DFT results

crystal, case, functional, remark, "infrared intensity (per cell, field normal to the surface) [km/mol]"
(101) surface of α-cristobalite SiO2 with 4.9 Q³ silanols/nm², "band of the O-H stretch of weakly hydrogen-bonded OH bonded to Si (one mode per cell) at the reacting site after the step O-SiMe3* + SiH2Cl2 → O-SiH2Cl* + SiMe3Cl (earlier: SiMe3(NMe2) binds at O-H and loses NMe2 as HNMe2), 1.6 nm² per periodic cell", GGA-PBEsol, not checked against measurements; the product may have lower forms, 110